DFT results

Ti3Ir2NiGaSi2 (Amm2) by MACE-MPA-0 (machine-learned potential) => transverse speed of sound in a polycrystal 2.720 km/s, elastic Debye temperature 374.3 K
monoclinic BaNi<sub>3</sub>P<sub>2</sub>(100) slab (C2/m), 13.2 Å film by GGA-PBEsol => surface energy 1.23 J/m2
tetragonal BaAu<sub>3</sub>Si (P4/nmm) by PET-MAD-S 1.6 (machine-learned potential) => shear modulus (Hill average) 25.50 GPa, Young's modulus (Hill average) 68.37 GPa, elastic constant C11 90.52 GPa, elastic constant C12 51.44 GPa, elastic constant C13 65.95 GPa, elastic constant C33 106.4 GPa
hexagonal CaSb(11-20) slab (P6<sub>3</sub>/mmc), 14.2 Å film by r²SCAN (remark: doubtful: the k-mesh, or the interpolation on it, may be too coarse) => mean distance to the nearest neighbour 3.142 Å, distance between the film's outermost nuclei 12.45 Å, shortest distance between two atoms 3.006 Å
zinc-blende BePo (F-43m) by HSE => volume 24.9 Å³/atom
monoclinic CsCuCdSeS (C2/m) by vdW-DF2 => electron effective mass 0.30 m_e
monoclinic SrAgCrSe<sub>3</sub> (P2<sub>1</sub>/m), Pb<sub>Ag</sub> center, 1 in 4 by B3LYP (remark: doubtful) => calculated widest gap near the Fermi level 1.046 eV
Tl5BiSe4 (C2/m), (010) surface, 6.4 Å film by GGA-PBEsol => electron affinity 4.14 eV
BaVS3 (C2221) by r²SCAN => magnetic moment 0.19 μB/atom
monoclinic B<sub>8</sub>C<sub>4</sub>Se<sub>3</sub>S (C2) by GGA-PBEsol => highest zone-centre vibration of the computed cell 998.3 cm⁻¹, median energy of the optical transitions 6.575 eV, energy of mixing from B2CS and B2CSe in the I-42d structure 11.20 meV/atom
tetragonal Sr<sub>2</sub>Pt<sub>3</sub>PdSi<sub>4</sub> (P-4m2), Sr<sub>Pt</sub><sup>0</sup> center (4-fold site), 30-atom cell, from the pure elements by r²SCAN => formation energy 3.35 eV
hexagonal LaScNiP<sub>2</sub> (P6<sub>3</sub>mc), V<sub>Ni</sub><sup>0</sup> center, 30-atom cell by GGA-PBEsol (remark: doubtful: the average over energy may be far from the value at the Fermi level itself, and can even change the other way) => density of states within about 0.4 eV of the Fermi level 0.265 states/eV per atom